Simulation summary

Hf(NH₃)Br₄* dissociation into HfBr₄* and NH₃* on the Hf/N-terminated HfN(100) surface was studied in rev-vdW-DF2 (remark: this method missed its lab check; a stray imaginary mode, so a lower structure may lie near; no saddle was found on the path), where its top of the proposed energy profile, referenced to the adsorbed reactant equals 1.03 eV.
Within harmonic transition-state theory on optB88-vdW//rev-vdW-DF2, the reaction PF3* → PF2* + F* on Al/Ru-terminated RuAl(110) (remark: the same calculation in rev-vdW-DF2 missed its lab check on barriers) is found to have a log10 of the forward rate coefficient in s⁻¹ at 200 °C of 7.1, a log10 of the forward rate coefficient in s⁻¹ at 300 °C of 8.2, a log10 of the forward rate coefficient in s⁻¹ at 400 °C of 8.9, a log10 of the site-normalized backward rate constant in s⁻¹ at unit coverages, 300 °C of 3.3 and a log₁₀ of the surface reaction probability per collision from the gas phase at 300 °C of 0.0.
the homogeneous gas reaction in which SiH₂(OCH₃)₂ and BH₃ swap ligands to yield SiH₃OCH₃ and BH₂OCH₃ was studied in ωB97X-D3(BJ), where its distance between the newly bonded Si and H atoms in the first product equals 1.48 Å, its MBO of the newly formed Si–H bond in product 1 equals 0.96, its Hirshfeld charge of Si in the first product equals 0.38 e, its distance between the newly bonded B and O atoms in the second product equals 1.34 Å, its Mayer bond index for the B-O bond formed in the second product equals 1.38 and its charge on the boron centre in the second product by Hirshfeld partitioning equals 0.19 e.
Within LAK on r2SCAN geometries, an O atom (bonded to 3 In; 2.78 Å from the defect) at an O vacancy holding two H (charge 0; as two H on metals; the missing O was bonded to 4 In; nearest metals In at 2.1 Å, In at 2.2 Å, In at 2.3 Å, In at 2.4 Å and Ga at 3.2 Å) in amorphous 4:1:1 indium-gallium-zinc oxide (remark: such values missed their lab check; a learned potential made the glass) is found to have a C_Q(¹⁷O) of 5.14 MHz.
the reaction HCOOH* → CHOH* + O* on Ru(10-15) precovered with 1.8 (EtCp) per nm² (1.69 nm² cell) was studied in harmonic transition-state theory on r2SCAN+rVV10//rev-vdW-DF2 (remark: the same calculation in rev-vdW-DF2 missed its lab check on clean surfaces' barriers; any barrier to entering the layer is left out), where its base-10 logarithm of the reaction probability per incident gas molecule at 300 °C, if not blocked by the layer equals 0.0.
A vanadium interstitial defect in cubic columbium carbide (space group #225) was studied in optB86b-vdW on r2SCAN geometries (remark: not checked against measurements), where its E_sol(V) vs. bulk V equals 6.32 eV.
monoclinic P21/c HfO₂ co-doped with Y (12.5%) and Mo (6.25%) on the cation sublattice (zero stress, one Hf₂₆Y₄Mo₂O₆₄ special quasirandom structure (SQS)) was studied in GGA-PBEsol (remark: not checked against measurements), where its ⟨ε_∞⟩ equals 5.20.
The adsorbed product of the step Hf(NMe2)3* → Hf(NMe2)2* + NMe2* (earlier: Hf(NMe2)4 dissociates at its bond to NMe2) on clean anatase TiO₂(101) (θ = 0.86 nm⁻²) was studied in r2SCAN on r2SCAN+rVV10 geometries (remark: the product may have lower forms), where its adsorbate-induced VL shift vs. the surface before adsorption equals -1.06 eV.
EtSH adsorbed on AlN(0001), with OH on three in four of the top Al atoms and H2O on the rest (1.00 intact molecules per nm²) was studied in ωB97M-V//r2SCAN+rVV10 (remark: not checked against measurements; the slab has an unscreened polarization field; the surface is metastable, as it has a lower form), where its E_ads (negative for stable adsorption) equals -0.43 eV.
Within DD-r2SCAN + one-dimensional multiphonon theory with HSE06 coupling, the Ag_Zr defect in monoclinic zirconium(IV) oxide (space group #14) (net spin moment: 1 μB for charge 0, 0 μB for charge -1) (remark: one charge is never the lowest (negative U); the same atoms are lower as another defect; the host also self-traps holes; from an extrapolated curve; near or past the s-wave limit, so it only shows fast capture; such values missed their lab check badly, and real capture can be far faster) is found to have a direct MPE hole capture cross section at 300 K (initial charge -1) of 1.4e-14 cm².
the reaction SiH* → H* + Si* on Si-terminated Mo3Si(110) precovered with 4.4 Cl per nm² (1.35 nm² of surface per periodic cell) was studied in RPBE//rev-vdW-DF2 (remark: the clean surface's value is doubtful), where its transition-state energy relative to that on the clean surface, both referenced to the gas phase equals 0.04 eV.
the vapor-phase exchange reaction of Nb(CH₃)₃Cl₂ with SiH₃N(CH₃)₂ yielding Nb(N(CH₃)₂)(CH₃)₃Cl and SiH₃Cl was studied in PW6B95-D3(BJ)//ωB97X-D3(BJ) (remark: not checked against measurements), where its ΔH‡(298 K) relative to separated reactants on the singlet surface equals 53.7 kJ mol⁻¹.
Within HSE06 ΔSCF on r2SCAN+rVV10 geometries, an O atom (in a molecule with no bond to the surface; bonded to C; accepting an H bond from O) of intact adsorbed benzaldehyde on α-cristobalite SiO₂(101) surface with 2.4 OSi(CH3)3 and 2.4 OH groups per nm² (θ = 0.61 nm⁻²) (remark: its lab check passed, but had no case like this; one of several forms of this termination; at best metastable, as a reacted form is lower) is found to have an O 1s BE (vs. E_vac of the adsorbate-free surface, one-point calibration to experiment) of 537.06 eV and an O 1s BE shift from the substrate signal of -0.16 eV.
Within PW6B95-D3(BJ)//ωB97X-D3(BJ), the gas-phase oxidative addition Ir(Me-amd)(CO) + H2 → IrH2(Me-amd)(CO) (Me-amd: N,N'-dimethylacetamidinate) (remark: the same calculation in ωB97M-V missed its lab check on transition metals' reaction enthalpies) is found to have a 298 K reaction enthalpy of -167.4 kJ mol⁻¹.
Si on Hf's site next to W on Hf's site in monoclinic HfO2 (space group P21/c) (charge -2, spin 1, about C1 symmetry, nucleus: O with 1 Si at 1.70 Å and 2 Hf at 2.13 to 2.15 Å, 4.6 Å from the atom with the most spin) was studied in HSE06 hybrid DFT (remark: may be spin-contaminated), where its site-projected net spin of p character (PAW sphere) equals -0.035 electrons.
*CH₂CHCO + *O → *CHCHCO + *OH on Ni(111) was studied in optB88-vdW//rev-vdW-DF2 (remark: the same calculation in rev-vdW-DF2 missed its lab check), where its activation barrier from reactants adsorbed at infinite separation equals 1.23 eV.